Simulation summary

1. ordered Ge0.25Si0.75O2 [Immm, no. 71]: r²SCAN share of the positive part of the expansion at 300 K that modes with a negative Grüneisen parameter cancel, by r2SCAN 0.00 %, mean linear thermal expansion at 300 K in the full quasi-harmonic approximation by r2SCAN 4.9 10⁻⁶/K, highest thermal expansion in any direction at 300 K by r2SCAN 7.3 10⁻⁶/K, lowest thermal expansion in any direction at 300 K by r2SCAN 1.6 10⁻⁶/K, thermal expansion along the least expanding axis at 300 K by r2SCAN 1.6 10⁻⁶/K
2. Nd3PS3 [R3c]: r²SCAN share of the positive part of the expansion at 300 K that modes with a negative Grüneisen parameter cancel, by r2SCAN 0.00 %, mean linear thermal expansion at 300 K in the full quasi-harmonic approximation by r2SCAN 14.7 10⁻⁶/K